Computed values

bare GaN(10-10), ordered monolayer of the phosphonic acid C12H24F3O3P (R-PO(OH)2 → RPO3H* + H*, R = 12,12,12-trifluorododecyl, H* on a surface anion), 2.43 molecules per nm², 2 per cell
functional: r2SCAN+rVV10 on rev-vdW-DF2 geometries
remark: this kind of calculation missed its lab check; such changes were mostly too negative; protons moved, so the layer isn't quite the equation's product
work function shift ΔΦ on coating (vacuum-level step, excluding band bending): 1.11 eV

Pt(111) (clean surface), ordered monolayer of the carboxylic acid C12H22O2 (R-COOH → RCOO* + ½ H2, R = undec-10-enyl), grafting density 5 molecules/nm², 1 per simulation cell
functional: optB88-vdW on rev-vdW-DF2 geometries
remark: this kind of calculation missed its lab check; such changes were mostly too negative; noisy by about 0.05 eV
ΔWF upon coating: -1.74 eV

bare rutile SnO2(110), ordered monolayer of the amine C4H11N (R-NH2 → RNH2*, R = butyl), 2.33 molecules per nm², 1 per cell
functional: r2SCAN+rVV10 on rev-vdW-DF2 geometries
remark: this kind of calculation missed its lab check; sensitive to the slab's thickness; such changes were mostly too negative
work function shift ΔΦ on coating (vacuum-level step, excluding band bending): -2.10 eV

Ta(110) (clean surface), ordered monolayer of the carboxylic acid C7H5F9O2 (R-COOH → RCOO* + ½ H2, R = 1H,1H,2H,2H-perfluorohexyl), grafting density 3.26 molecules/nm², 1 per simulation cell
functional: r2SCAN+rVV10 on rev-vdW-DF2 geometries
remark: this kind of calculation missed its lab check; such changes were mostly too negative; a carboxylate has bent over, and binds through its carbon too
ΔWF upon coating: 0.23 eV